First-principles data

Calculations on the vacancy–B complex (Va_C–B_C) in 4H-CSi (4H polytype, charge 0, spin 1/2, on the quasi-cubic site of C and the quasi-cubic site of C, about C1 symmetry, nucleus: B with 4 Si at 1.92 to 1.96 Å, part of the defect, 3.53 Å from the atom with the most spin) with DD-PBE0 on HSE06 geometries yield an isotropic ¹¹B hyperfine coupling a of -1.66 MHz, an axial ¹¹B hyperfine coupling b (A∥ = a + 2b) of 0.82 MHz, a quadrupole coupling eQVzz/h of ¹¹B of 0.75 MHz and a net spin on the atom (in its Voronoi cell) of 0.004 electrons.

Calculations on GeH₄ on amorphous SiO₂ with 4.1 OH/nm² (0.69 intact molecules per nm²) with rev-vdW-DF2//r²SCAN+rVV10 (remark: the same calculation in r2SCAN+rVV10 missed its lab check; one small patch, and a learned potential made the glass; the surface is metastable, as it has a lower form) yield an adsorption energy (negative if bound) of -0.30 eV.

With CCSD(T)//ωB97X-D3(BJ), we obtain for gas-phase NH₂⁺ formation via e⁻ + Mg(NH₂)₂ → Mg(NH₂) + NH₂⁺ + 2e⁻ (remark: not checked against measurements) a thermochemical threshold energy at 0 K of 14.76 eV.

Calculations on the gas-phase silylation reaction WF₆ + Si₂H₆ → W(SiH₃)F₅ + SiH₃F with r²SCAN-D4//ωB97X-D3(BJ) (remark: not checked against measurements) yield an activation enthalpy at 298 K (from separated reactants, singlet path) of 188.4 kJ/mol.

Calculations on an Al interstitial in baddeleyite-type HfO₂ (under the most favourable growth conditions for the dopant, Δμ_Al = -0.35 eV relative to the elemental phase) with r²SCAN with HSE06 band edges (remark: a lower state may be missing; an unsure finite-size correction; not checked against measurements) yield a formation energy with Fermi level at valence band top (charge +3) of -8.56 eV and a formation energy with Fermi level in mid gap of -0.03 eV.

With scalar-relativistic MP2, we obtain for a pair of neutral Mg and Ge atoms in vacuum (state: lowest found, energy reference: free atoms) (remark: not checked against measurements) an interaction energy (1.1 Å apart) of 42.02 eV, an interaction energy (1.2 Å apart) of 29.05 eV, an interaction energy (1.3 Å apart) of 20.56 eV, an interaction energy (1.4 Å apart) of 14.73 eV, an interaction energy (1.5 Å apart) of 10.53 eV and an interaction energy (1.6 Å apart) of 7.260 eV.

With RPBE, we obtain for a 4-atom Mo cluster on Rh(111) (unreacted with the surface) (remark: the same calculation in r2SCAN+rVV10 missed its lab check; rests on an intact structure that is metastable against reacting with the surface) an energy of the heaped or upright form less the flat-lying form of 1.21 eV.

With HSE06 hybrid DFT, we obtain for the AsGaIn≡As• defect near the interface of Al₂O₃ on As-ended In₀.₅Ga₀.₅As(001) (1.4 Å into the In0.5Ga0.5As from interface 2, the lower As-terminated (001) face of In0.5Ga0.5As against Al2O3, total charge 0, reaction: among the atoms of As• + H2O, a step that breaks O-H and forms As-H) (remark: one path at one site in one model; the reactants have a lower arrangement; not checked against measurements) a reaction energy (final less initial state) of -0.07 eV.

With CCSD(T)//ωB97X-D3(BJ), we obtain for the gas-phase dissociative ionization e⁻ + CuMe2 → CuMe⁺ + CH3 + 2 e⁻ (remark: not checked against measurements) a thermochemical threshold energy at 0 K of 9.75 eV.

Calculations on the vacancy–F complex (Va_Al–F_O) in α-Al₂O₃ (charge -2, atom: F with 3 Al at 1.87 to 2.09 Å, part of the defect) with HSE06 ΔSCF on r²SCAN geometries (remark: such values missed their lab check, which had only other elements) yield a core-level F 1s binding-energy shift (relative to F on O's site at charge +1) of -1.35 eV.

With HSE06 (relaxed in HSE06) + transition-state theory with r²SCAN prefactors, we obtain for oxygen vacancy in amorphous In–Ga–Zn–O (In:Ga:Zn = 1:1:2) (remark: a learned potential made the glass; not checked against measurements) a standard deviation over samples of the activation energy of the defect's diffusivity (charge +2, 100 to 400 °C) of 0.22 eV.

Calculations on the gas-phase ligand exchange Pt(MeCp)(CH3)3 + SiH3N(CH3)2 → Pt(N(CH3)2)(MeCp)(CH3)2 + SiH3CH3 with ωB97M-V//ωB97X-D3(BJ) (remark: not checked against measurements) yield a reaction enthalpy at 298 K of 71.3 kJ/mol, a Gibbs energy of reaction at 100 °C and 1 bar of 87.9 kJ/mol, a Gibbs energy of reaction at 200 °C and 1 bar of 91.5 kJ/mol, a Gibbs energy of reaction at 300 °C and 1 bar of 94.8 kJ/mol and a Gibbs energy of reaction at 400 °C and 1 bar of 98.0 kJ/mol.

With PBEsol ΔSCF on r²SCAN+rVV10 geometries, we obtain for a C atom (bonded to H, O and 2 C) of intact adsorbed AlMe2(OiPr) on bare Ru(0001) slab (coverage 0.99 × 10¹⁴ cm⁻²) (remark: its lab check passed, but had no case like this; at best metastable, as a reacted form is lower) a core-level C 1s binding energy (from the Fermi level, calibrated to one measured line) of 286.06 eV.

With r²SCAN ΔSCF, we obtain for the O–Al complex (Oᵢ–Al_Si) in Si (charge -1, atom: Al with 1 O at 1.69 Å and 3 Si at 2.40 Å, part of the defect) (remark: such values missed their lab check, which had only other elements; one k-point can split like atoms by about 0.3 eV) a core-level Al 2p binding-energy shift (relative to Al on Si's site at charge -1) of 0.12 eV, an initial-state part of the Al 2p shift (relative to Al on Si's site at charge -1) of -0.15 eV and a final-state (screening) part of the Al 2p shift (relative to Al on Si's site at charge -1) of 0.27 eV.

With rev-vdW-DF2, we obtain for AlCl adsorbed on Cu(111) (surface cell area 0.9 nm²) (remark: not checked against measurements; lies above a mixture of thinner and denser layers in rev-vdW-DF2) a mean adsorption energy per adsorbate (negative if bound) (3.3 per nm²) of -2.23 eV, a mean adsorption energy per adsorbate (negative if bound) (4.4 per nm²) of -2.22 eV and a mean adsorption energy per adsorbate (negative if bound) (7.8 per nm²) of -2.28 eV.

With r2SCAN meta-GGA, we obtain for monoclinic (P21/c) ZrO2 with Mn on 6.25% of the cation sites and compensating vacancies on 3.12% of the O sites (stress-free, one quasi-random Zr30Mn2O62 cell) a mean static permittivity (at fixed strain) of 19.7, a lowest principal static permittivity (at fixed strain) of 16.7, a middle principal static permittivity (at fixed strain) of 20.7 and a highest principal static permittivity (at fixed strain) of 21.8.

With PBE0-D3(BJ)/SMD//B3LYP-D4, we obtain for the aqueous cleavage of the Si-O bond of Si(OH)-O at a bridgehead of the cage Si(OSiH2O)3SiH (a cluster model of SiO2) by HF with H3O⁺ (3 further explicit waters, etchant at 1 mol/L, its parts already together, associative path) (remark: this method missed its lab check; the change with temperature is unreliable) a log10 of the Eyring rate per bond in s⁻¹ (80 °C, 1 mol/L of preassociated etchant) of 0.0.

Calculations on Mo(HF)(NH)F2 adsorbed on Mo/N-terminated β-Mo2N(001) with r²SCAN+rVV10//rev-vdW-DF2 (remark: the same calculation in rev-vdW-DF2 missed its lab check; some starts fell apart, so it may be short-lived) yield a formation energy (against Mo(s), HF(g), NH3(g) and H2(g)) of -3.35 eV.

With DFT-LDA, we obtain for Al-doped rutile TiO₂ with 2 Al replacing Ti and 1 O vacancy per 16 formula units ((101) film with 50% of its lattice mismatch to SnO₂ taken up as strain, most stable arrangement identified, space group P1, axes as in ideal rutile) (remark: the same calculation in r2SCAN+rVV10 missed its lab check; the rutile cell can't hold a distortion that may lower it; for one orientation of the dopants; the cell is polar, so this may be a frozen ferroelectric's response; r2SCAN+rVV10 missed a lab check of how strain shifts anatase's soft mode; undoped rutile TiO2 comes out much too soft) a soft-mode frequency along a of 88 cm-1, a soft-mode frequency along b of 88 cm-1, a soft-mode frequency along c of 88 cm-1, a soft-mode share of the ionic permittivity along a of 0.26, a soft-mode share of the ionic permittivity along b of 0.20 and a soft-mode share of the ionic permittivity along c of 0.25.

Calculations on the reaction NbF₂Cl(g) → NbF₂(g) + Cl(g) with CCSD(T)//ωB97X-D3(BJ) (remark: not checked against measurements) yield a bond dissociation energy at 0 K of 4.33 eV.

Calculations on gaseous RhOF (name: fluorooxorhodium) with CCSD(T)//ωB97X-D3(BJ) (remark: not checked against measurements; spin-contaminated) yield a vertical ionization energy of 10.43 eV.

With rev-vdW-DF2, we obtain for COOH* → CO* + OH* on Al/Sc-terminated Al₃Sc(111) (remark: this method missed its lab check) an activation barrier from the adsorbed reactant of 0.52 eV.

With r²SCAN + Landauer transport, we obtain for the Σ83 (735)[11-2] symmetric tilt grain boundary in fcc Ag (remark: this method missed its lab check) a specific resistance of 0.219 fΩ m², a mean electron reflection probability of 16.2 % and a Landauer conductance per area of 0.7368 ×10¹⁵ S/m².

With r²SCAN + T-matrix and Boltzmann transport, we obtain for Ca on Sn's site in rutile SnO2 [P42/mnm] (charge -2, no free-carrier scattering, 1e20 defects/cm³, averaged over directions) (remark: this method missed its lab check on dopants that give free carriers; the defect's scattering is probably a little low) a reduction of the lattice thermal conductivity at 300 K of 20 % and an added thermal resistivity at 300 K of 5.3 m K/kW.